Calculated properties

At the LDA level, a neutral vacancy on the cadmium sublattice (site 1 of 5) in Cd5HgS6 (Cm, monoclinic) (24-atom simulation cell, with respect to the elemental phases) (remark: doubtful: it includes the strain energy of another functional's geometry) shows a formation enthalpy of 3.9 eV. According to PBEsol, the (0001) surface of α-quartz GeO2 (P3221) (11.4 Å film) has a surface energy γ of 0.5 J m⁻².